When a Cl atom (bonded to Zr; one of 2 alike) of intact adsorbed ZrCl4 on fluorinated monoclinic HfO2(001), with 7.6 bridging F per nm² (coverage 0.95 per nm²) is calculated with r2SCAN ΔSCF on r2SCAN+rVV10 geometries (remark: its lab check passed, but had no case like this; one of several forms of this termination; the surface is metastable, as it has a lower form), the Cl 2p3/2 BE (vs. E_vac of the adsorbate-free surface, one-point calibration to experiment) is 204.24 eV.
We ran r2SCAN ΔSCF on r2SCAN+rVV10 geometries on a Cl atom (in BCl2; bonded to B, and to Al of the surface) of reacted BCl3 (split into BCl2 (on Al and O) and Cl (on Al)) on bare amorphous Al2O3 (coverage 0.90 per nm²) (remark: its lab check passed, but had no case like this; one small patch, and a learned potential made the glass; other products may be lower) and found that its Cl 2p3/2 BE (vs. E_vac of the adsorbate-free surface, one-point calibration to experiment) is 205.84 eV.